First-principles data

clean Si(001)-2×1 with a single Ge atom at the nearest non-bonded equivalent surface site, reaction BH3(g) → BH2* + H* (dissociative adsorption) at the two atoms of one dimer (bare Si and bare Si), 2.36 nm² supercell; HSE06-D3(BJ)//r2SCAN+rVV10 (remark: r2SCAN+rVV10 missed its lab check on barriers); activation barrier relative to the adsorbed state 0.09 eV; ETS − E(separated reactants) -2.04 eV; reverse barrier 0.01 eV
Si(001)-(2×1):H surface with SB steps of the rebonded type, bare only at the reaction site, reaction GeH3CH3(g) → GeH2CH3* + H* (dissociative adsorption) at two neighbouring rebonded atoms at a step's foot (bare Si and bare Si), 4.73 nm² supercell; r2SCAN+rVV10 (remark: this method missed its lab check on barriers); activation barrier relative to the adsorbed state 0.09 eV; ETS − E(separated reactants) -0.30 eV; reverse barrier 2.38 eV; overall kinetic barrier (largest cumulative energy climb between any state and a later one) 0.09 eV
dried amorphous SiO2, with strained, exposed Si and 1.4 free OH per nm², reaction HfCp(NMe2)3 → Hf(C5H5)(NMe2)2* + NMe2* (opening one of the surface's Si-O bonds; HfCp(NMe2)3 = (cyclopentadienyl)tris(dimethylamido)hafnium), 1.45 nm² cell; r2SCAN+rVV10 (remark: this method missed its lab check on barriers; a lower path may exist; an unconfirmed saddle; one patch of a glass that a learned potential made; the adsorbed molecule has a nearly broken bond; the slab has a lower form); activation energy from the adsorbed state 1.28 eV
amorphous HfO₂ with 6.7×10¹⁴ OH/cm², reaction O-H* + AlMe2(OiPr) → O-AlMe2* + iPrOH (AlMe2(OiPr) = isopropoxodimethylaluminium), surface cell area 1.19 nm²; optB88-vdW//r2SCAN+rVV10 (remark: r2SCAN+rVV10 missed its lab check on barriers; includes a rearrangement of the surface; one patch of a glass that a learned potential made); activation energy from the adsorbed state 0.46 eV
a-Si₃N₄ with 4.3 NH₂/nm² and 4.3 NH/nm², reaction N-H* + Ru(PhEt)(Et-chd) → N-Ru(Et-chd)(PhEt·H)* (Ru(PhEt)(Et-chd) = (1-ethyl-1,4-cyclohexadiene)(ethylbenzene)ruthenium), surface cell area 1.16 nm²; rev-vdW-DF2//r2SCAN+rVV10 (remark: r2SCAN+rVV10 missed its lab check on barriers; a lower path may exist; crowded by its periodic images; its edge-sharing tetrahedra may be unusually reactive; one patch of a glass that a learned potential made; the adsorbed and transition states count from slightly different forms of the surface; the reference surface relaxed to a lower form; the slab has a lower form); activation energy from the adsorbed state 1.93 eV